crystal  symmetry  system  theory  remark  result
V8N  P42/mnm  -  GGA-PBEsol  -  DOS within ~0.4 eV of EF 1.030 states/eV per atom
Sn2TiZr2Se10  C2/m, monoclinic  freestanding sheet, 2-layer  N12  -  conduction band minimum below the vacuum level 5.20 eV
Mg2SnSiN4  P21  -  DD-r²SCANH  -  calculated largest energy gap near the Fermi level 4.430 eV; calculated E_gap (HOMO-LUMO) 4.430 eV
CsSrBiBr6  P312  -  PET-OMAD-S+D3(BJ) (machine-learned potential)  doubtful: it relaxed to a cell whose proportions differ from the given one's by over 8%  average volume per atom 39.2 Å3/atom
PtRh3  P63/mmc, hexagonal  -  r²SCAN+SOC  -  DOS within ~0.2 eV of EF 1.797 states/eV per atom
NiPd3S8  R-3m, rhombohedral  -  N12  doubtful: it includes the strain energy of another functional's geometry  formation energy per atom -0.06 eV/atom
La2Pt3PdSn2  P3m1  neutral La vacancy (8-fold site), 32-atom cell  rSCAN  -  DOS within ~0.4 eV of EF 0.520 states/eV per atom
Ba5SbP2  Fmmm  As substituting for P, 1 in 8  r²SCAN+SOC  doubtful: it includes the strain energy of another functional's geometry  energy of substitution -0.21 eV
Ta3O7F (010)  Cmmm, orthorhombic  10.7 Å thick film  HSE06  -  conduction band minimum below the vacuum level 2.73 eV
PtSnZr2S8  P-3m1, trigonal  vanadium substituting for platinum, 1 of 4 replaced  rev-vdW-DF2  -  net spin magnetization integrated over the cell 1 Bohr magnetons; largest local spin magnetic moment μ_spin 1.135 Bohr magnetons
Ti2NbSe6  C2/m, monoclinic  -  r²SCAN+rVV10  -  DOS within ~0.4 eV of EF 0.437 states/eV per atom
SnAu2Y2  P42/mnm, tetragonal  neutral Au(i) defect, 40-atom host supercell  r²SCAN  -  DOS within ~0.4 eV of EF 0.420 states/eV per atom